Computed values

| Crystal | Space group | Method | Remark | Formation energy [eV atom⁻¹] | observed |
|---|---|---|---|---|---|
| Zr3S5Te | P31m, #157 | hybrid DFT (HSE06) | doubtful: it includes the strain energy of another functional's geometry | -1.63 | - |
| NaLi2VO4 | I-42m, #121 | RPA@r2SCAN | - | -2.39 | - |
| V4LiCuC2 | P-6m2, #187 | DFT (PBEsol) | - | -0.22 | - |
| Rb4SeTe | R-3m | r2SCAN+D3(BJ) | - | -1.24 | - |
| In4SnPb3 | C222, #21 | MACE-MPA-0 (machine-learned potential) | - | 0.01 | - |
| rutile TiO2 | - | BEEF-vdW | - | -3.06 | formation enthalpy = -945 kJ/mol (rutile, 298.15 K) |
| CsBrF6 | R-3m, #166 | DFT (PBEsol) | - | -1.61 | - |
| Cd2HgSeTe2 | Cm | r2SCAN+rVV10 | doubtful: it includes the strain energy of another functional's geometry | -0.44 | - |
| NbW2MoC4 | Cmm2 | DFT (r2SCAN) | - | -0.23 | - |
| LaFeNiSi2 | I-4m2, #119 | MACE-MPA-0 (machine-learned potential) | - | -0.69 | - |
| AgBSe2 | I-42d, #122 | PET-MAD-S 1.6 (machine-learned potential) | - | -0.14 | - |
| SrPbSO6 | P312, #149 | DFT (r2SCAN) | - | -1.44 | - |